Calculated properties

[r²SCAN+rVV10] CuLaAs2(101) surface in P4/nmm, tetragonal: surface energy per unit area = 1.1 J/m2
[r²SCAN+U] Zr10IrVO24 in P1: atomic volume = 12 Å3/atom
[DFT-r2SCAN] WAl2O6 in Pnma, orthorhombic: G-modulus = 86 GPa, Young's modulus of elasticity = 214 GPa
[DFT-r2SCAN] Co2Fe3B2 in Cmmm, orthorhombic: magnetic moment per atom = 1.6 Bohr magnetons per atom
[DFT-r2SCAN] Ti2RuIr2Si2 in I-42d: bulk elastic modulus = 233 GPa
[r²SCAN+rVV10] MnMg2N2(011) surface in Ibam, orthorhombic (remark: may be polar): surface energy per unit area = 1.8 J/m2
[DFT-r2SCAN] Pd4Ni5 in I4/mmm, tetragonal, neutral vacant Ni site (Va_Ni), Ni-rich: energy of formation = 1.0 eV
[DFT-r2SCAN] Mg9Ge2S8 in R3m, rhombohedral: volumetric mass density = 2.38 g/cc, ΔE vs. competing phases = 71 meV per atom, E_coh per atom = 3.83 eV per atom